Calculated properties

| Crystal | Case | Functional | Remark | Result |
|---|---|---|---|---|
| amorphous In-Zn oxide (In:Zn = 1:2) | O atom (bonded to 1 In and 3 Zn; 3.02 Å from the defect) at interstitial H (charge -1; as H on metal; nearest metals Zn at 1.6 Å, Zn at 1.8 Å, Zn at 2.3 Å, Zn at 3.1 Å and In at 3.3 Å) | r2SCAN | such values missed their lab check; a learned potential made the glass; usually not the lowest form at this charge; includes a lasting rearrangement of the glass | quadrupole coupling C_Q of ¹⁷O -1.54 MHz; field-gradient asymmetry η 0.63 |
| amorphous 2:1:2 indium-gallium-zinc oxide | O atom (bonded to 2 In and 1 Ga; 3.51 Å from the defect) at interstitial H (charge +1; as a hydroxyl; nearest metals Ga at 2.3 Å, Ga at 2.5 Å, Zn at 2.7 Å, Ga at 3.3 Å and In at 3.3 Å) | LAK on r²SCAN geometries | such values missed their lab check; a learned potential made the glass; includes a lasting rearrangement of the glass | quadrupole coupling C_Q of ¹⁷O 4.60 MHz |